r2SCAN on r2SCAN+rVV10 geometries predicts that a surface Hf atom (bonded to 6 O, and to Cl of the adsorbate; 1.4 Å below the adsorbate-free surface's top heavy atom) beside intact adsorbed SiMe3Cl on clean (1̄11) face of HfO₂ in the monoclinic phase (coverage = 0.76/nm2) (remark: at best metastable, as a reacted form is lower) has a ground-state Bader charge of Hf of 2.62 e and a Bader charge on core-ionised Hf, counting the hole's positive charge of 2.75 e.